DFT results

| Compound | System | Method | Remark | ΔE_seg referenced to the centre of the slab (negative favours segregation) [eV per N] |
|---|---|---|---|---|
| free-standing (001) slab of polar orthorhombic (Pca21) HfO2 with 6 cation layers | polar axis c, 1×2 cell, with 2 × (OH⁻ added on the positive face and H⁺ added on the negative face), doped with 2 N for O and 1 O vacancy per 52 Å² cell, dopants in the outermost cation layer at the polarization's positive face | one-shot HSE06 on r2SCAN+rVV10 orbitals and geometries | the same calculation in r2SCAN+rVV10 missed its lab check; includes a lasting rearrangement of the host; the doped film is only metastable with the dopants in the middle; includes a rearrangement of a face with the dopants in the middle | -0.768 |